DFT results

Calculations on Mo2NiRh (Pmm2, orthorhombic) with PET-OMat-S (machine-learned potential) (remark: without LO-TO splitting) yield an ω_max(Γ) of 231 cm^-1.
Calculations on ScInCdAl (Pmmm, orthorhombic) with WC (remark: doubtful) yield an average electron speed at the Fermi level of 7.245 10⁵ m/s.